When F_i in amorphous Ga2O3 (fluoride site at q = -1, F–Ga bond lengths 1.94 and 2.13 Å, Fermi level at the CBM, referenced to ½F2) is calculated with DFT-r2SCAN (remark: a learned potential made the glass; not checked against measurements; one site in one model), the formation energy (charge -1) is -3.52 eV.

When the ligand transfer F* + Hacac → acac* + HF, which hands acac to a top Si atom (originally bonded to 3 O and 1 F) on α-cristobalite SiO2(101) with an F coverage of 4.9 nm⁻² (1.63 nm² slab cell) is calculated with rev-vdW-DF2//r2SCAN+rVV10 (remark: not checked against measurements), the adsorption energy before reaction (negative if bound) is -0.45 eV, the reaction energy (from the separated reactants to the adsorbed products, before desorption) is 0.41 eV and the reaction energy (from the separated reactants to the separated products, in the surface's lowest form found) is 0.48 eV.

When an isolated neutral Zr–La atom pair (spin-polarized (unrestricted), lowest state found) is calculated with scalar-relativistic ωB97M-V (remark: unlike r2SCAN's), the net number of unpaired spins (1.2 Å apart) is 1.

When a gain peak (mostly the umbrella of CH3 bonded to C) in the infrared difference spectrum (after less before, reacting groups only, field normal to the surface, 20 cm-1 line width) of the step Si-H* + Hf(NEtMe)4 → Si-Hf(NEtMe)3* + HNEtMe on (2×1)-reconstructed Si(100) surface with each dimer atom capped by a single H (1.2 nm² per periodic cell) is calculated with r2SCAN+rVV10 (remark: not checked against measurements; this method's intensities are noisy on Si and Ge, and weak ones by twofold or more; the product may have lower forms), the infrared intensity gained (per cell, as that of one line of the same height) is 9.7 km/mol.

When the initial uptake of bis(ethylcyclopentadienyl)ruthenium after the inhibitor 2,2,6,6-tetramethyl-3,5-heptanedione (enol) (100 Pa; a full layer wherever it stays) on bare Ru(0001) versus methylated amorphous SiO2 (a model of SiOCH), with 2.8 Si-CH3 and 1.4 OH per nm² (precursor at 10 Pa) is calculated with transition-state theory on optB88-vdW//r2SCAN+rVV10 (no better than guessing on published processes) (remark: r2SCAN+rVV10 missed its lab check on sticking probabilities; first steps on ideal surfaces, not a film's selectivity; one patch of a glass that a learned potential made; the slab may have a lower form; this approach missed its lab check on selectivity; uptake on Ru(0001) is rough; uptake on SiOCH may be too high), the log10 of the uptake rate on Ru(0001) over that on SiOCH (250 °C) is 1.3 and the log10 of the uptake rate on Ru(0001) over that on SiOCH (350 °C) is 0.2.

When a free-standing (111) film of 5 cation layers cut from polar orthorhombic (Pca21) HfO2 (polar axis c, with 4 H2O taken up on each face per 45 Å² cell) is calculated with LDA on r2SCAN+rVV10 geometries (remark: not checked against measurements; some molecules are loosely bound and turn easily; sensitive to the arrangement of H), the vacuum level at the polarization's positive face minus that at its negative face is -1.51 eV.

When O on As's site in free-standing monolayer arsenene (buckled honeycomb) is calculated with rev-vdW-DF2 (remark: depends on the cell's size; not checked against measurements), the formation energy when neutral (from O2 gas and solid As) is -0.47 eV and the formation energy when neutral (with As from the monolayer itself and the rest from the elements) is -0.34 eV.

We ran LAK on r2SCAN geometries on an In atom (bonded to 6 O at 2.11 to 2.22 Å) in amorphous InGaZnO4 (cooled at 270 K/ps) (defect-free, quenched sample 4) (remark: such values missed their lab check, which had only other elements; a learned potential made the glass) and found that its quadrupole coupling C_Q of ¹¹⁵In is 168 MHz.

When an isolated neutral B–Tc atom pair (lowest-energy state found, with respect to the isolated atoms) is calculated with scalar-relativistic MP2 (remark: not checked against measurements), the interaction energy (1.5 Å apart) is -3.058 eV.

When an isolated neutral Ga–Te atom pair (lowest-energy state found, with respect to the isolated atoms) is calculated with scalar-relativistic PBE0 (remark: not checked against measurements; the basis may hold a barely bound electron too tightly), the interaction energy (0.4 Å apart) is 4619.5 eV.

We ran PBE0-D3(BJ) on r2SCAN+rVV10 geometries on the reaction Si-N + HF → Si-F + H-N of one molecule with one Si-N bond in amorphous SiOCN containing 11 atomic percent hydrogen (modeled as Si40O40N18C10H14) (for one typical Si–N bond of length 1.72 Å, Si bound to 2 O and 2 N, departing N bound to 3 Si, Si–N–Si angles of 118° and 118° to this bond) (remark: not checked against measurements; the glass is a bond-switching model) and found that its energy of the molecule beside the bond before it reacts (relative to the free gas and the empty glass) is -0.15 eV.

We ran B2GP-PLYP-D3(BJ)//ωB97X-D3(BJ) on gaseous TeO2Cl (name: chlorodioxotellurium) (remark: not checked against measurements) and found that its vertical ionization energy is 10.88 eV, its adiabatic ionization energy (the cation is rearranged) is 9.23 eV, its vertical electron affinity is 4.25 eV and its anion vertical detachment energy is 4.73 eV.